Computed values

Y2AgCuO4 (P-6m2, #187), (10-10) face, top layer CuO2, then 2 Y, from the bulk band edges by HSE => E_vac − E_CBM 2.25 eV
K3NbS4 (Pnma, #62), (001) face, top layer KS, then 2 S, Nb and 2 K, from the bulk band edges by r2SCAN+rVV10 => E_vac − E_CBM 3.43 eV
Bi2TeO6 (Cmce, #64), (110) face, top layer O, then Bi, from the bulk band edges by r²SCAN => E_vac − E_CBM 5.06 eV
Rb2CrF5 (Pnma, #62), (101) face, top layer Rb, then 2 F, from the bulk band edges by r2SCAN+U => E_vac − E_CBM 1.63 eV
C7H8CuIN2O (P-1, #2), (01-1) face, top layer H (out of OH2), then OH (out of OH2) and CH, from the bulk band edges by r2SCAN+rVV10 => E_vac − E_CBM 2.96 eV
Y3GaS6 (Cmc2_1, #36), (010) face, top layer 2 S, then S, from the bulk band edges by r²SCAN => E_vac − E_CBM 4.63 eV
trigermanium tetranitride (I-43d, #220), (110) face, top layer a half-occupied layer of Ge, then Ge and N, from the bulk band edges by r²SCAN => E_vac − E_CBM 3.79 eV
CaGe(PO4)2 (C2/m, #12), (001) face, top layer a half-occupied layer of Ca, then O, from the bulk band edges by r²SCAN => E_vac − E_CBM 0.16 eV
inverse spinel magnesium indate (P4_122, #91), (100) face, top layer a half-occupied layer of O, then a half-occupied layer of In, a half-occupied layer of O and MgIn3O4, from the bulk band edges by r²SCAN => E_vac − E_CBM 4.95 eV
AlVO3 (P-1, #2), (010) face, top layer O, then Al, from the bulk band edges by HSE => E_vac − E_CBM 3.88 eV
Ba2MgTeO6 (Fm-3m), (110) surface, ending in 2 O over Ba2MgTeO2, from the bulk band edges by HSE => E_vac − E_CBM 3.29 eV
Y11Nb3O24 (P1, #1), (12-1) face, top layer 5 O, then 4 O, from the bulk band edges by HSE => E_vac − E_CBM 2.20 eV
BaZrV2O8 (P-3m1, #164), (0001) face, top layer a half-occupied layer of Ba, then O, from the bulk band edges by r²SCAN => E_vac − E_CBM 2.45 eV
silver diphosphide (P2_1/c, #14), (001) face, top layer P, then Ag, from the bulk band edges by HSE => E_vac − E_CBM 3.77 eV
thallium monofluoride (Pbcm, #57), (201) face, top layer Tl, then F, Tl and F, from the bulk band edges by r2SCAN+rVV10 => E_vac − E_CBM 2.82 eV
FePdTeO6 (P42nm), (110) surface, ending in half a plane of O over 2 O, from the bulk band edges by r²SCAN => E_vac − E_CBM 6.16 eV
wurtzite-derived beryllium silicon nitride, (100) face, top layer BeSiN2, then BeSiN2, from the bulk band edges by r²SCAN => E_vac − E_CBM 1.06 eV
Ca3AlN3 (P2_1/c, #14), (100) face, top layer Ca, then Ca and N, from the bulk band edges by r²SCAN => E_vac − E_CBM -0.65 eV
AgHg2AlTe4 (I-42m, #121), (001) face, top layer a half-occupied layer of Hg, then 2 Te, from the bulk band edges by HSE => E_vac − E_CBM 4.31 eV
Ag2Te4O11 (P-1, #2), (001) face, top layer Ag, then a half-occupied layer of Te and O, from the bulk band edges by r²SCAN => E_vac − E_CBM 3.13 eV
CaSnO3 (Cmcm), (130) surface, ending in CaO over 2 O, from the bulk band edges by r²SCAN => E_vac − E_CBM 2.06 eV
divanadium pentoxide (Pnma, #62), (001) face, top layer V, then 2 O (out of VO2), O, V (out of VO2) and 2 O, from the bulk band edges by HSE => E_vac − E_CBM 5.09 eV [observed: V2O5 (Pmmn): electron affinity 6.46 eV]
titanium(IV) carbonate (P2_1/c, #14), (001) face, top layer a half-occupied layer of O, then Ti, from the bulk band edges by r²SCAN => E_vac − E_CBM 6.68 eV
CaMoO3 (P21/c), (010) surface, ending in 2 O over O, from the bulk band edges by HSE => E_vac − E_CBM 2.66 eV
BiMnS2Cl (Pnma, #62), (100) face, top layer a half-occupied layer of S, then Bi, from the bulk band edges by r²SCAN => E_vac − E_CBM 3.31 eV
La2MoO6 (I4_1/acd, #142), (101) face, top layer O, then a half-occupied layer of O, La and Mo, from the bulk band edges by HSE => E_vac − E_CBM 2.96 eV
BaYCuTe3 (Cmcm), (001) surface, ending in half a plane of BaCuTe over Te, from the bulk band edges by r2SCAN+rVV10 => E_vac − E_CBM 3.64 eV
Ga8BiAs7 (F-43m, #216), (100) face, top layer a half-occupied layer of Ga, then 4 As, 4 Ga and BiAs3, from the bulk band edges by HSE => E_vac − E_CBM 4.14 eV
zinc selenite (Pbca, #61), (001) face, top layer O, then Zn, from the bulk band edges by HSE => E_vac − E_CBM 1.95 eV
Na2Li2B2O5 (Cmcm, #63), (001) face, top layer a half-occupied layer of Na, then Li, from the bulk band edges by HSE => E_vac − E_CBM -1.25 eV
apatite-type pentastrontium chloride tris(phosphate), (10-10) face, top layer a half-occupied layer of Sr, then 2 O, from the bulk band edges by HSE => E_vac − E_CBM -0.90 eV
Ca4MgS5 (Immm, #71), (011) face, top layer a half-occupied layer of Mg, then S, from the bulk band edges by r²SCAN => E_vac − E_CBM 2.50 eV